amorphous-phase Ga2O3, O atom (bonded to 3 Ga; 2.33 Å from the defect) at an O vacancy (charge +2; the missing O was bonded to 4 Ga; nearest metals Ga at 2.1 Å, Ga at 2.2 Å, Ga at 2.3 Å, Ga at 2.5 Å and Ga at 3.4 Å)
functional: r2SCAN meta-GGA
remark: not checked against measurements; a learned potential made the glass; without the cell's charged background, about 0.2 eV higher per unit of positive charge; with the core hole its sign may differ
initial-state contribution to the O 1s binding energy shift from the average over O atoms in the defect-free film: 0.24 eV
initial-state contribution to the O 1s binding energy shift, referenced to the same atom with no defect present: 0.72 eV